Calculated properties

When the aqueous cleavage of the Ge-Si bond of Ge(SiH3)2(OH)-SiH3 (a cluster model of SiGe) by OH⁻ (3 further explicit waters, etchant at 1 mol/L, an alternative to the lowest path found, associative path) is calculated with PBE0-D3(BJ)/SMD//B3LYP-D4 (remark: this method missed its lab check; rough, as a constrained structure stands in for a saddle; ωB97M-V's barriers for Ge and SiGe are far above those from measured etch rates), the ΔG‡(25 °C, largest rise from reactants or any earlier minimum) is 90.6 kJ/mol.
We ran ωB97M-V//ωB97X-D3(BJ) on the gas-phase ligand exchange CoCp2 + AlCl3 → CoCpCl + AlCpCl2 (remark: not checked against measurements; spin-contaminated) and found that its transition-state enthalpy at 298 K (relative to the separated reactants, doublet path, step 2 of 2) is -25.4 kJ/mol.
We ran harmonic transition-state theory on RPBE//rev-vdW-DF2 on the reaction NH3* + I* → NH2* + HI* on Al/Sc-terminated Al3Sc(111) and found that its lg(kf/s⁻¹) at 200 °C, site-normalised, unit coverages is -4.9, its lg(kf/s⁻¹) at 300 °C, site-normalised, unit coverages is -2.1, its lg(kf/s⁻¹) at 400 °C, site-normalised, unit coverages is 0.0 and its log10 of the reverse rate coefficient in s⁻¹ per surface site at 300 °C, for unit coverages of the reacting species is 9.9.
When the reaction Zn* + NH3(g) → Zn(NH3)* at a top Zn atom (originally bonded to 5 F) on (110) ZnF2 surface (A = 1.65 nm² per surface cell) is calculated with ωB97M-V//r2SCAN+rVV10 (remark: not checked against measurements), the ΔE of ligand uptake is -1.55 eV.
We ran DFT-PBEsol on Mg and Ti co-doped wurtzite AlN (8.33% and 8.33% of cation sites, respectively) ((0001) monodomain film, in-plane biaxial strain -1%, a single quasi-random Al40Mg4Ti4N48 configuration) (remark: the same calculation in r2SCAN+rVV10 missed its lab check) and found that its clamped-film piezoelectric coefficient d33,f along the film normal is 5.38 pm/V.
We ran RPBE//rev-vdW-DF2 on the elementary step SiI3N(CH3)2* + * → SiI2N(CH3)2* + I* on tetragonal MoSi2(112) with Si termination (remark: the reactant is unbound in this method, so this means little) and found that its transition-state energy relative to the adsorbed reactant is 0.32 eV.
When the reaction HfCp(NMe2)3 → Hf(C5H5)(NMe2)2* + NMe2* (dissociative adsorption) on clean (-111) facet of monoclinic HfO2 (lateral cell area of 1.31 nm²) is calculated with r2SCAN+rVV10 (remark: a more strongly bound state lies off this path), the zero-point vibrational energy (ZPVE) correction to the adsorption energy of the reactant before it reacts is 0.05 eV.
When an isolated neutral C–Si atom pair (lowest-energy electronic solution found, vs. two non-interacting atoms) is calculated with scalar-relativistic Hartree-Fock (remark: not checked against measurements), the pair potential V(r) at r = 0.3 Å is 923.8 eV, the pair potential V(r) at r = 0.35 Å is 644.4 eV, the pair potential V(r) at r = 0.4 Å is 458.0 eV, the pair potential V(r) at r = 0.45 Å is 332.0 eV, the pair potential V(r) at r = 0.5 Å is 245.5 eV and the pair potential V(r) at r = 0.6 Å is 142.6 eV.
We ran DFT-r2SCAN on a random bcc Mo0.917Ti0.083 alloy and found that its mean QTAIM (Bader) charge of Mo is -0.11 e and its mean QTAIM (Bader) charge of Ti is 1.18 e.
We ran DFT-r2SCAN on an O atom (bonded to 1 In and 2 Zn; 2.75 Å from the defect) at interstitial H (charge -1; as H on metal; nearest metals In at 1.8 Å, Zn at 2.0 Å, In at 2.8 Å, In at 2.9 Å and Ga at 2.9 Å) in amorphous In-Ga-Zn oxide (In:Ga:Zn = 2:1:1) (remark: such values missed their lab check; a learned potential made the glass; usually not the lowest form at this charge) and found that its nuclear quadrupole coupling constant C_Q of ¹⁷O is 3.01 MHz and its electric field gradient asymmetry parameter is 0.73.
We ran BEEF-vdW + harmonic transition-state theory on rescaled rev-vdW-DF2 geometries and vibrations on outward diffusion of B at the stepped Mo(321) surface (1.8 B atoms/nm², from its most stable site up to 2.15 Å deep to that on the surface) (remark: not checked against measurements) and found that its base-10 logarithm of the rate constant in s⁻¹ at 200 °C is 2.0, its base-10 logarithm of the rate constant in s⁻¹ at 300 °C is 4.0 and its base-10 logarithm of the rate constant in s⁻¹ at 400 °C is 5.4.
When 1-hexene adsorbed on pristine (100) surface of TiN (slab cell with a surface area of 1.16 nm²) is calculated with RPBE//r2SCAN+rVV10 (remark: not checked against measurements; crowded by its periodic images), the adsorption energy for molecular (undissociated) adsorption, negative if favorable is 0.53 eV.
We ran DFT-r2SCAN on interstitial Mg in WC in P-6m2 and found that its partial charge on magnesium from Bader analysis is 1.53 e, its local magnetic moment on Mg is 0.0 Bohr magnetons, its relaxation volume is 14.3 Å^3, its nearest Mg–C separation is 1.87 angstrom and its nearest Mg–W separation is 2.33 angstrom.
When an As–F defect pair (As_Si–F_i) in elemental silicon (charge +1, spin 1/2, about Cs symmetry, nucleus: As with 4 Si at 2.39 to 2.42 Å, part of the defect, 2.4 Å from the atom with the most spin) is calculated with DFT-HSE06 (remark: this charge is never the stable one; probably depends on the cell's size; the isotropic part lacks core polarization; in a test radical the isotropic part was over 25% off the all-electron value), the ⁷⁵As hyperfine principal component A1 (ordered by increasing magnitude) is 475 MHz, the ⁷⁵As principal hyperfine coupling constant of intermediate magnitude is 476 MHz and the principal HFCC A(⁷⁵As), greatest in magnitude is 500 MHz.
We ran B2GP-PLYP-D3(BJ)//ωB97X-D3(BJ) on the gas-phase dissociative electron attachment e⁻ + SnCl2(OiPr) → SnCl(OiPr)⁻ + Cl (remark: not checked against measurements) and found that its thermochemical threshold at 0 K is 0.65 eV.
We ran r2SCAN+rVV10 on Al replacing Ge in α-germanium(II) selenide in No. 62 and found that its Q_Bader(Al), q = +1 is 2.11 e, its Q_Bader(Al), q = 0 is 1.61 e and its Q_Bader(Al), q = -1 is 1.64 e.
We ran HSE06 (partly with r2SCAN force constants) + T-matrix and Boltzmann transport on Mo replacing B in c-boron monophosphide (defect charge -1, concentration 1e20 cm⁻³, carrier-phonon scattering not included) (remark: the same calculation in r2SCAN missed its lab check on dopants that give free carriers; from a small supercell, whose images affect the defect strongly) and found that its lattice thermal conductivity reduction at room temperature is 73 % and its increase in thermal resistivity at room temperature is 5.0 m K/kW.
When the electron-attachment-induced cleavage of vapor-phase TeHBr into neutral TeBr and the atomic hydrogen anion is calculated with PBE0-D3(BJ)//ωB97X-D3(BJ) (remark: not checked against measurements), the thermochemical threshold at 0 K is 1.89 eV.
When titanium monosilicide (101) in No. 62 (outer planes as cut: Ti/TiSi/Si/Si at depths of 0.0/1.0/1.4/2.2 Å, axes: 6.5 × 3.6 × 5.0 Å) is calculated with RPBE//rev-vdW-DF2 (remark: not checked against measurements), the surface energy is 2.11 J/m².
When a Cl atom (bonded to Ti; Cl-Ti 2.17 Å) of intact adsorbed TiCl4 on amorphous Al2O3 surface with F at an areal density of 7.2 atoms/nm² (0.90 nm⁻² coverage) is calculated with r2SCAN on r2SCAN+rVV10 geometries (remark: one small patch, and a learned potential made the glass; the surface is metastable, as it has a lower form; partly dissociated, with a bond stretched by over 18%; a bond of the surface opens), the ground-state QTAIM charge of Cl is -0.48 e, the net Bader charge of the core-ionized chlorine atom, core-hole charge included is 0.14 e and the increase in the adsorbate's Bader electron population with the core hole (an overestimate of the charge transfer) is 0.20.
We ran DFT-PBEsol on the Al adatom on Al/Cu-terminated D513 Cu2Al3(11-20) (ideal truncation of the bulk crystal) (remark: the same calculation in r2SCAN missed its lab check on pure metals' adatoms; this ideal face wouldn't be stable in equilibrium) and found that its migration energy along [001] is 0.47 eV and its energy barrier to migration at right angles to [001] is 1.28 eV.
When a Ga atom (bonded to 4 O; 2.98 Å from the defect) at an O vacancy (charge 0; the missing O was bonded to 2 Ga and 1 Zn; nearest metals Ga at 1.6 Å, Ga at 1.8 Å, Zn at 2.5 Å, Ga at 3.0 Å and Ga at 3.3 Å) in amorphous GaZnO_x (Ga/Zn = 5/1) is calculated with DFT-r2SCAN (remark: not checked against measurements; a learned potential made the glass; with the core hole its sign may differ), the initial-state gallium 1s core-electron binding energy minus its mean value in the film without defects is 0.34 eV and the change in the atom's initial-state Ga 1s binding energy on introducing the defect is 0.05 eV.
When an O atom (of a hydroxyl; neighbours Ga at 1.89 Å (which has 5 O), Ga at 1.94 Å (5 O); H at 0.987 Å; 0.99 Å from the defect) at an O vacancy holding two H (charge +2; as one H on metal and a hydroxyl; the missing O was bonded to 1 Ga and 3 Zn; nearest metals Ga at 1.7 Å, Zn at 2.1 Å, Zn at 2.2 Å, Zn at 2.7 Å and Ga at 3.0 Å) in amorphous oxide with a metal composition of In:Ga:Zn = 1:3:2 is calculated with LAK ΔSCF on r2SCAN geometries (remark: a learned potential made the glass; includes a lasting rearrangement of the glass; without the cell's charged background, about 0.2 eV higher per unit of positive charge), the O 1s binding energy relative to the average for oxygen in the defect-free film is 1.21 eV.
When the cyclic fragment cyclo[CH(SiCl3)CHCHCHCH] on the Si-terminated PtSi(011) slab (cell axes b < a < c) is calculated with detailed balance with unit sticking on rev-vdW-DF2 (remark: this method missed its lab check on binding energies), the log10 of the desorption rate constant in s⁻¹ at 200 °C is -2.9, the log10 of the desorption rate constant in s⁻¹ at 300 °C is 0.9 and the log10 of the desorption rate constant in s⁻¹ at 400 °C is 3.6.
When CHCC on Ir(211) is calculated with r2SCAN+rVV10//rev-vdW-DF2 (remark: the same calculation in rev-vdW-DF2 missed its lab check), the formation energy relative to CH4(g) and H2(g) is 3.70 eV.
We ran (RPA+rSE)@PBEsol//r2SCAN+rVV10 on the reaction HF(g) → HF(surface, split or whole) on HF/β-Si3N4(0001) (adsorbed amount 4.0 nm⁻², surface groups before adsorption: 6.0 F/nm² and 6.0 NH/nm²) (A = 1.50 nm² per surface cell) (remark: not checked against measurements; a rebuilt layer, which a real surface needn't reach) and found that its avg. reaction energy, zero to current coverage is -0.94 eV.
We ran a collision-limit estimate on ωB97M(2)//PBE0-D3(BJ) on the gas-phase reaction Ir(EtCp)(cod) → Ir(cod) + EtCp (cod: 1,5-cyclooctadiene) (remark: not checked against measurements; far from the other functionals) and found that its log₁₀ of the upper-bound high-pressure-limit rate coefficient in s⁻¹ at 200 °C is -35.6, its log₁₀ of the upper-bound high-pressure-limit rate coefficient in s⁻¹ at 300 °C is -25.6 and its log₁₀ of the upper-bound high-pressure-limit rate coefficient in s⁻¹ at 400 °C is -18.6.
We ran rev-vdW-DF2//r2SCAN+rVV10 on the reaction O-H* + O-MoCl4* → (O)2MoCl3* + HCl (later ligand exchange; following O-H* + MoCl5 → O-MoCl4* + HCl; the grafted Mo is bonded to one O and one OH of the surface) on amorphous SiO2 with a surface OH concentration of 4.1 per nm² (lateral cell area of 1.45 nm²) (remark: r2SCAN+rVV10 missed its lab check on barriers; a higher saddle may lie on the way; one patch of a glass that a learned potential made) and found that its activation barrier is 0.53 eV, its barrier for the back reaction of the adsorbed products is 0.01 eV and its energetic span δE, max(Ej − Ei) with state j after state i, desorption included is 0.89 eV.
We ran DFT-PBEsol on a Ru–vacancy defect pair (Ru_Ti–V_Ti) in C54 titanium disilicide (lowest-energy structure on the migration pathway) (remark: a rival form or path lies close; not checked against measurements) and found that its lowest principal elastic dipole moment (positive sign: defect expands the lattice) is -12.3 eV, its second-largest principal component of the elastic dipole tensor (positive if the defect expands the lattice) is -9.0 eV and its elastic dipole tensor, max. principal value (> 0 for expansion) is -5.5 eV.
When the etch step HCl(g) → Cl (on 1 Ir) + H (on 1 O) (HCl splitting its H-Cl bond, starting over Ir and O) on unpassivated IrO2(110) surface (A = 1.20 nm² per surface cell) is calculated with r2SCAN+rVV10, the zero-point energy correction to the reaction energy, from separated reactants to product is 0.19 eV.
We ran ωB97M-V/SMD//B3LYP-D4 on the cleavage of the Ga–Sb bond by HF in water for the GaCl2(H2O)-SbH2 cluster model of GaSb (explicit solvation by 3 further H2O, 1 mol dm⁻³ etchant, mechanism in which the metal first coordinates the new ligand) (remark: this method missed its lab check; the change with temperature is unreliable; the metal has fewer neighbors than in many solids, so may react far more easily than its film; the metal may hold too few waters; ωB97M-V's barriers on metals are below measured ones) and found that its ΔG‡(80 °C, largest rise from reactants or any earlier minimum) is 88.5 kJ/mol and its base-10 logarithm of the per-bond Eyring rate in s⁻¹ at 80 °C and an etchant concentration of 1 mol L⁻¹ is -0.2.
When interstitial Li in rutile TiO2 in P42/mnm is calculated with DFT-r2SCAN (remark: a lower state may be missing), the unpaired electron count at charge +1 is 0.0 and the unpaired electron count at charge 0 is 1.